Mg2HfTa3N6 (C2/m)
functional: r2SCAN
width of hyperbolic range: 0.85 eV
mean interband ε2 from 800 to 2500 nm: 22

ZrNiPtZn (I-4m2)
functional: r2SCAN
remark: metallic, and in good metals electrons carry most of the heat
bulk over shear modulus: 3.91
longitudinal sound speed: 4.46 km/s
transverse sound speed: 1.95 km/s
mean sound speed: 2.20 km/s
Debye temperature: 265 K
minimum lattice thermal conductivity: 0.76 W/(m K)

YSc4S4 (C2/m)
functional: r2SCAN
volume: 19.8 Å³ per atom

LiSrTlSn (R3m)
functional: r2SCAN
formation energy: -0.54 eV per atom

NaLi2IrCl6 (R3)
functional: r2SCAN
formation energy: -1.50 eV per atom

MgPt4P6 (C2/c)
functional: r2SCAN
states at Fermi level with spin-orbit coupling: 0.07 per eV per atom
cohesive energy with spin-orbit coupling: 4.64 eV/atom

CaLaMnRuO6 (Pc)
functional: r²SCAN+U
formation energy: -2.58 eV per atom

Sc3Au2Zn (P-3m1)
functional: r2SCAN
states at the Fermi level: 0.61 per eV per atom